Computed values

a-HfO₂ with 6.7 F/nm², reaction F* + HfCl4 → Cl* + HfFCl3, 1.19 nm² supercell
functional: r2SCAN+rVV10
remark: one patch of a glass that a learned potential made; the saddle may be that of another motion; the slab has a lower form
QTAIM charge of the reacting F atom at the transition state: -0.76 e
QTAIM charge of the reacting Cl atom at the transition state: -0.64 e